Q: What does DFT (PBEsol) give for SrPd2H3 (I4/mmm)?
A: The calculated density is 7.27 g/cm^3 and the Fermi-level density of states is 0.14 per eV per atom.

Task: estimate the r2SCAN+rVV10 result for KCl3 (P4/mmm).
Answer: calculated density 1.96 g/cm^3 and E_coh 2.42 eV atom⁻¹

Q: What does r2SCAN+rVV10 give for palladium gold thallium selenide (Pd₄AuTl₂Se₂) (P4/mmm, #123)?
A: The calculated density is 11.18 g/cm^3, the ΔE vs. competing phases is 42 meV per atom, the E_coh is 3.82 eV atom⁻¹ and the Fermi-level density of states is 0.36 per eV per atom.

Q: What does r2SCAN+rVV10 give for Y₆C₂I₇ (C2/m, #12)?
A: The calculated density is 5.46 g/cm^3, the ΔE vs. competing phases is -9 meV per atom, the E_coh is 4.75 eV atom⁻¹ and the Fermi-level density of states is 0.26 per eV per atom.